Simulation summary

reaction Rh(CH2CHCHCH2)(Cp)* + O* → Rh(Cp)* + CH2CHCHCH2O* on Rh(111) | harmonic transition-state theory on rev-vdW-DF2 (remark: this method missed its lab check on barriers; an adsorbate's ring lies on the surface, and has nearly left its metal; DFT didn't follow the whole path) | log10 of the forward rate constant in site⁻¹ s⁻¹ at 200 °C and unit coverages: -9.6 | log10 of the forward rate constant in site⁻¹ s⁻¹ at 300 °C and unit coverages: -5.8 | log10 of the forward rate constant in site⁻¹ s⁻¹ at 400 °C and unit coverages: -3.1
elementary step BH3* → BH2* + H* on O-covered Mo(110) with 10.7 preadsorbed O atoms per nm², periodic surface cell of 1.12 square nanometres | harmonic transition-state theory on rev-vdW-DF2 (remark: this method missed its lab check on clean surfaces' barriers; the layer rearranges into a higher form than its reference, and a lower one may exist; the layer has a lower arrangement that the search missed) | log10 of the forward rate constant in s⁻¹ at 200 °C: 12.0 | log10 of the forward rate constant in s⁻¹ at 300 °C: 12.2 | log10 of the forward rate constant in s⁻¹ at 400 °C: 12.3
MoOCl4* → MoCl4* + O* on I-precovered, Si-terminated tetragonal MoSi2(112) (5.6 I/nm²), periodic surface cell of 1.24 square nanometres | harmonic transition-state theory on optB88-vdW//rev-vdW-DF2 (remark: the same calculation in rev-vdW-DF2 missed its lab check on clean surfaces' barriers; the surface itself rearranges; the layer rearranges into a higher form than its reference, and a lower one may exist; the barrier may be too high, as the path starts above the reactants' lowest state; the search may have missed a lower arrangement of the layer; may be too fast, as any rise to the separated fragments isn't counted) | log10 of the forward rate constant in s⁻¹ at 200 °C: -5.2 | log10 of the forward rate constant in s⁻¹ at 300 °C: -2.1 | log10 of the forward rate constant in s⁻¹ at 400 °C: 0.0
the reaction Si2Cl6* → 2 SiCl3* on Ni-terminated δ-Ni2Si(100) (axes b < a < c) precovered with 1.9 CH2CHCH2 per nm², 1.05 nm² cell | harmonic transition-state theory on r2SCAN+rVV10//rev-vdW-DF2 (remark: the same calculation in rev-vdW-DF2 missed its lab check on clean surfaces' barriers; the barrier may be too high, as the path starts above the reactants' lowest state; the layer rearranges into a higher form than its reference, and a lower one may exist; may be too fast, as any rise to the separated fragments isn't counted) | log10 of the forward rate constant in s⁻¹ at 200 °C: -9.5 | log10 of the forward rate constant in s⁻¹ at 300 °C: -5.4 | log10 of the forward rate constant in s⁻¹ at 400 °C: -2.5 | common logarithm of the reaction probability per surface collision from the gas phase at 300 °C, layer blocking not included: -12.9
reaction Ru(CH2CHCHCH2)(PhEt)* → Ru(CH2CHCHCH2)* + PhEt* on Ru(10-15) precovered with 5.9 NH per nm², 1.69 nm² cell, PhEt: ethylbenzene | harmonic transition-state theory on rev-vdW-DF2 (remark: this method missed its lab check on clean surfaces' barriers; the layer rearranges into a higher form than its reference, and a lower one may exist; the barrier may be far too high, as the path may not begin at the reactant's lowest pose; the search may have missed a lower arrangement of the layer; may be too fast, as any rise to the separated fragments isn't counted) | log10 of the forward rate constant in s⁻¹ at 200 °C: 2.9 | log10 of the forward rate constant in s⁻¹ at 300 °C: 4.7 | log10 of the forward rate constant in s⁻¹ at 400 °C: 6.0
elementary step CH3C(CH)OH* + * → CH3C(CH)O* + H* on Ir(100) | harmonic transition-state theory on rev-vdW-DF2 (remark: this method missed its lab check on barriers) | log10 of the forward rate constant in s⁻¹ at 200 °C: 10.3 | log10 of the forward rate constant in s⁻¹ at 300 °C: 10.8 | log10 of the forward rate constant in s⁻¹ at 400 °C: 11.2 | base-10 logarithm of the per-site reverse rate constant in s⁻¹ at 300 °C and unit coverages: 3.5
reaction SiH3Cl* → SiH3* + Cl* on Si-terminated PtSi(011) (axes b < a < c) precovered with 3.8 CH2CHCH2 per nm², periodic surface cell of 1.58 square nanometres | harmonic transition-state theory on r2SCAN+rVV10//rev-vdW-DF2 (remark: the same calculation in rev-vdW-DF2 missed its lab check on clean surfaces' barriers; the barrier may be too high, as the path starts above the reactants' lowest state) | log10 of the forward rate constant in s⁻¹ at 200 °C: -1.5 | log10 of the forward rate constant in s⁻¹ at 300 °C: 0.7 | log10 of the forward rate constant in s⁻¹ at 400 °C: 2.3 | base-10 logarithm of the per-site reverse rate constant in s⁻¹ at 300 °C and unit coverages: -4.4 | common logarithm of the reaction probability per surface collision from the gas phase at 300 °C, layer blocking not included: -11.3
the reaction Ni(dmap)2* → Ni(dmap)* + dmap* on Ni/Si-terminated NiSi(111) precovered with 2.6 H per nm², 1.54 nm² cell, dmap: 1-dimethylamino-2-propoxide | harmonic transition-state theory on optB88-vdW//rev-vdW-DF2 (remark: the same calculation in rev-vdW-DF2 missed its lab check on clean surfaces' barriers; may be too fast, as any rise to the separated fragments isn't counted) | log10 of the forward rate constant in s⁻¹ at 200 °C: 10.1 | log10 of the forward rate constant in s⁻¹ at 300 °C: 10.6 | log10 of the forward rate constant in s⁻¹ at 400 °C: 11.0 | common logarithm of the reaction probability per surface collision from the gas phase at 300 °C, layer blocking not included: 0.0
reaction WO2Cl2* + Si* → WO2Cl* + SiCl* on Si-terminated tetragonal WSi2(112) precovered with 12.9 O per nm², periodic surface cell of 1.24 square nanometres | harmonic transition-state theory on r2SCAN+rVV10//rev-vdW-DF2 (remark: the same calculation in rev-vdW-DF2 missed its lab check on clean surfaces' barriers; the surface itself rearranges; an adsorbed state may be short-lived; it may split as it lands; the layer rearranges into a higher form than its reference, and a lower one may exist; the barrier may be far too high, as the path may not begin at the reactant's lowest pose; may include a further rebuilding of the surface; only an estimate, as no saddle converged) | log10 of the forward rate constant in site⁻¹ s⁻¹ at 200 °C and unit coverages: -21.3 | log10 of the forward rate constant in site⁻¹ s⁻¹ at 300 °C and unit coverages: -15.6 | log10 of the forward rate constant in site⁻¹ s⁻¹ at 400 °C and unit coverages: -11.6
surface step cod* → cyclo[CH2CH2CHCHCH2CHCHCH]* + H* on Pt(111), cod: 1,5-cyclooctadiene | harmonic transition-state theory on r2SCAN+rVV10//rev-vdW-DF2 (remark: the same calculation in rev-vdW-DF2 missed its lab check on barriers) | log10 of the forward rate constant in s⁻¹ at 200 °C: 7.1 | log10 of the forward rate constant in s⁻¹ at 300 °C: 8.1 | log10 of the forward rate constant in s⁻¹ at 400 °C: 8.9 | base-10 logarithm of the per-site reverse rate constant in s⁻¹ at 300 °C and unit coverages: 2.7 | log10 of the reaction probability per incident gas molecule at 300 °C: 0.0
the reaction Al(C2H5)(Cp)* → Al(C2H5)* + (Cp)* on Al/Cu-terminated θ-CuAl2(101) | harmonic transition-state theory on optB88-vdW//rev-vdW-DF2 (remark: the same calculation in rev-vdW-DF2 missed its lab check on barriers) | log10 of the forward rate constant in s⁻¹ at 200 °C: 10.4 | log10 of the forward rate constant in s⁻¹ at 300 °C: 10.9 | log10 of the forward rate constant in s⁻¹ at 400 °C: 11.1 | base-10 logarithm of the per-site reverse rate constant in s⁻¹ at 300 °C and unit coverages: 10.5
the reaction CH3CH2CH2N(CH3)CH3* → CH3CHCH2N(CH3)CH3* + H* on Al-terminated Ni2Al3(10-11) | harmonic transition-state theory on RPBE//rev-vdW-DF2 | log10 of the forward rate constant in s⁻¹ at 200 °C: 0.8 | log10 of the forward rate constant in s⁻¹ at 300 °C: 2.8 | log10 of the forward rate constant in s⁻¹ at 400 °C: 4.2 | base-10 logarithm of the per-site reverse rate constant in s⁻¹ at 300 °C and unit coverages: -1.2 | log10 of the reaction probability per incident gas molecule at 300 °C: -14.0
Cl atom transfer from adsorbed Al(C2H5)3Cl to the Al-terminated NiAl(100) surface, leaving Al(C2H5)3* | harmonic transition-state theory on r2SCAN+rVV10//rev-vdW-DF2 (remark: the same calculation in rev-vdW-DF2 missed its lab check on barriers) | log10 of the forward rate constant in s⁻¹ at 200 °C: 5.8 | log10 of the forward rate constant in s⁻¹ at 300 °C: 7.1 | log10 of the forward rate constant in s⁻¹ at 400 °C: 8.1 | base-10 logarithm of the per-site reverse rate constant in s⁻¹ at 300 °C and unit coverages: 5.6
reaction AlH3(N(CH3)3)* → AlH3* + N(CH3)3* on Al-terminated Al3Ti(110) precovered with 10.0 Cl per nm², periodic surface cell of 1.4 square nanometres | harmonic transition-state theory on optB88-vdW//rev-vdW-DF2 (remark: the same calculation in rev-vdW-DF2 missed its lab check on clean surfaces' barriers; the surface itself rearranges; an adsorbed state may be short-lived; it may split as it lands; the layer has a lower arrangement that the search missed; the barrier may be too high, as the path starts above the reactants' lowest state; the saddle has no imaginary mode on a rigid slab; the layer rearranges into a higher form than its reference, and a lower one may exist; may include a further rebuilding of the surface; may be too fast, as any rise to the separated fragments isn't counted) | log10 of the forward rate constant in s⁻¹ at 200 °C: -7.6 | log10 of the forward rate constant in s⁻¹ at 300 °C: -3.9 | log10 of the forward rate constant in s⁻¹ at 400 °C: -1.2
the reaction Ru(acac)3* + H* → Ru(acac)2* + Hacac* on Al/Ru-terminated RuAl(110), Hacac: acetylacetone (enol), acac: acetylacetonate | harmonic transition-state theory on rev-vdW-DF2 (remark: this method missed its lab check on barriers; the path may rise further; the barrier may be far too high, as the path may not begin at the reactant's lowest pose; only an estimate, as no saddle converged) | log10 of the forward rate constant in site⁻¹ s⁻¹ at 200 °C and unit coverages: -11.5 | log10 of the forward rate constant in site⁻¹ s⁻¹ at 300 °C and unit coverages: -7.4 | log10 of the forward rate constant in site⁻¹ s⁻¹ at 400 °C and unit coverages: -4.6 | base-10 logarithm of the per-site reverse rate constant in s⁻¹ at 300 °C and unit coverages: -7.4
the reaction CH2C(CH)N* → CH2CN* + CH* on Al/Cu-terminated η2-CuAl(001) (axes b < c < a) | harmonic transition-state theory on optB88-vdW//rev-vdW-DF2 (remark: the same calculation in rev-vdW-DF2 missed its lab check on barriers; the surface itself rearranges) | log10 of the forward rate constant in s⁻¹ at 200 °C: -0.6 | log10 of the forward rate constant in s⁻¹ at 300 °C: 1.9 | log10 of the forward rate constant in s⁻¹ at 400 °C: 3.7
SiFCH3* → SiCH3* + F* on Co/Si-terminated CoSi2(110) | harmonic transition-state theory on RPBE//rev-vdW-DF2 | log10 of the forward rate constant in s⁻¹ at 200 °C: 5.8 | log10 of the forward rate constant in s⁻¹ at 300 °C: 6.9 | log10 of the forward rate constant in s⁻¹ at 400 °C: 7.8 | base-10 logarithm of the per-site reverse rate constant in s⁻¹ at 300 °C and unit coverages: 4.5
the reaction MoOCl* → MoO* + Cl* on Si-terminated Mo3Si(110) precovered with 14.8 Si per nm², 1.35 nm² cell | harmonic transition-state theory on rev-vdW-DF2 (remark: this method missed its lab check on clean surfaces' barriers; an adsorbed state may be short-lived; the layer has a lower arrangement that the search missed; the surface itself rearranges) | log10 of the forward rate constant in s⁻¹ at 200 °C: 7.4 | log10 of the forward rate constant in s⁻¹ at 300 °C: 8.2 | log10 of the forward rate constant in s⁻¹ at 400 °C: 8.8
the reaction Sc(Me-amd)Cp2* → Sc(CH3NC(CH3)NCH2)Cp2* + H* on Al/Sc-terminated Al3Sc(111) precovered with 6.9 H per nm², 2.03 nm² cell, Me-amd: N,N'-dimethylacetamidinate | harmonic transition-state theory on optB88-vdW//rev-vdW-DF2 (remark: the same calculation in rev-vdW-DF2 missed its lab check on clean surfaces' barriers; the search may have missed a lower arrangement of the layer; may be too fast, as any rise to the separated fragments isn't counted) | log10 of the forward rate constant in s⁻¹ at 200 °C: -1.1 | log10 of the forward rate constant in s⁻¹ at 300 °C: 1.2 | log10 of the forward rate constant in s⁻¹ at 400 °C: 2.8 | common logarithm of the reaction probability per surface collision from the gas phase at 300 °C, layer blocking not included: -8.4
reaction HfH(cyclo[CCHCHCHCH])(NH)* → HfH(cyclo[CCHCHCHCH])* + NH* on Hf/N-terminated HfN(100) | harmonic transition-state theory on RPBE//rev-vdW-DF2 | log10 of the forward rate constant in s⁻¹ at 200 °C: -11.1 | log10 of the forward rate constant in s⁻¹ at 300 °C: -7.0 | log10 of the forward rate constant in s⁻¹ at 400 °C: -4.1 | base-10 logarithm of the per-site reverse rate constant in s⁻¹ at 300 °C and unit coverages: 7.8
the reaction (Cp)* → cyclo[CCHCHCHCH]* + H* on Al-terminated D023-ZrAl3(110) | harmonic transition-state theory on r2SCAN+rVV10//rev-vdW-DF2 (remark: the same calculation in rev-vdW-DF2 missed its lab check on barriers) | log10 of the forward rate constant in s⁻¹ at 200 °C: 0.8 | log10 of the forward rate constant in s⁻¹ at 300 °C: 2.9 | log10 of the forward rate constant in s⁻¹ at 400 °C: 4.4 | base-10 logarithm of the per-site reverse rate constant in s⁻¹ at 300 °C and unit coverages: 4.5
surface AlH(CH3)2 splitting into AlH(CH3) and CH3, all adsorbed, on Al/Co-terminated CoAl(110) precovered with 6.6 Cl per nm², periodic surface cell of 0.91 square nanometres | harmonic transition-state theory on rev-vdW-DF2 (remark: this method missed its lab check on clean surfaces' barriers; the barrier may be too high, as the path starts above the reactants' lowest state; further bonds break past the saddle) | log10 of the forward rate constant in s⁻¹ at 200 °C: 7.7 | log10 of the forward rate constant in s⁻¹ at 300 °C: 8.4 | log10 of the forward rate constant in s⁻¹ at 400 °C: 8.9 | common logarithm of the reaction probability per surface collision from the gas phase at 300 °C, layer blocking not included: 0.0
the reaction AlCpCl2* → AlCpCl* + Cl* on Al/Rh-terminated RhAl(110) | harmonic transition-state theory on rev-vdW-DF2 (remark: this method missed its lab check on barriers; an adsorbate's ring lies on the surface, and has nearly left its metal) | log10 of the forward rate constant in s⁻¹ at 200 °C: 10.1 | log10 of the forward rate constant in s⁻¹ at 300 °C: 10.5 | log10 of the forward rate constant in s⁻¹ at 400 °C: 10.8 | base-10 logarithm of the per-site reverse rate constant in s⁻¹ at 300 °C and unit coverages: 9.6
TiBr4* + SiI3* → TiBr3* + SiBrI3* on Si/Ti-terminated C54-phase TiSi2(131), indexed in the a < b < c setting | harmonic transition-state theory on r2SCAN+rVV10//rev-vdW-DF2 (remark: the same calculation in rev-vdW-DF2 missed its lab check on barriers; a reactant or product has no intact minimum; further bonds break past the saddle) | log10 of the forward rate constant in site⁻¹ s⁻¹ at 200 °C and unit coverages: 0.5 | log10 of the forward rate constant in site⁻¹ s⁻¹ at 300 °C and unit coverages: 2.6 | log10 of the forward rate constant in site⁻¹ s⁻¹ at 400 °C and unit coverages: 4.1